| formula | case | method | remark | N-N distance in the transition state (breaking bond) [Å] | magnitude of the transition state's imaginary frequency (rigid slab) [cm-1] | net Bader charge on the adsorbate in the transition state [e] | zero-point correction to the forward barrier [eV] |
|---|---|---|---|---|---|---|---|
| N₂H₄* dissociation to 2 NH₂* on Ru(0001) | - | rev-vdW-DF2 | - | 1.89 | 391 | -0.11 | -0.10 |
| reaction N2* → 2 N* on Si-terminated tetragonal MoSi2(112) precovered with 16.9 Si per nm² | periodic surface cell of 1.24 square nanometres | rev-vdW-DF2 | the layer has a lower arrangement that the search missed; the surface itself rearranges; counts from the reactant's rearranged layer | 1.82 | 274 | -3.01 | 0.00 |
| NHNH* dissociation to 2 NH* on W(110) | - | rev-vdW-DF2 | - | 1.77 | 543 | -1.21 | -0.07 |
| reaction N2H4* → 2 NH2* on Mo(110) precovered with 1.7 PhEt per nm² | 1.75 nm² cell, PhEt: ethylbenzene | rev-vdW-DF2 | the search may have missed a lower arrangement of the layer | 1.76 | 600 | -0.24 | -0.09 |
| NHNH* dissociation to 2 NH* on Cu(111) | - | rev-vdW-DF2 | - | 1.88 | 482 | -1.00 | -0.07 |
| NHN_ad → NH_ad + N_ad on TiN(100) (mixed N and Ti termination) | - | rev-vdW-DF2 | a much lower path may exist | 1.93 | 398 | -1.06 | -0.06 |
| the reaction N2H4* → 2 NH2* on Ir(211) | - | rev-vdW-DF2 | - | 1.78 | 411 | 0.08 | -0.10 |